DFT results

crystal & space group & system & theory & remark & maximum site-projected spin moment [μ_B] \\
\hline
ScLaBiFeO$_{6}$ & R3 & +1.5% axial strain in the [0001] direction & r2SCAN+rVV10 & not the ground state & 3.850 \\